First-principles data

When a sheet of LiO2Cl in P42/ncm (1 layer) is calculated with PBEsol+D3(BJ), the computed band gap is 3.8 eV. When WCa2O5 in C2, #5 is calculated with HSEsol, the computed band gap is 5.1 eV.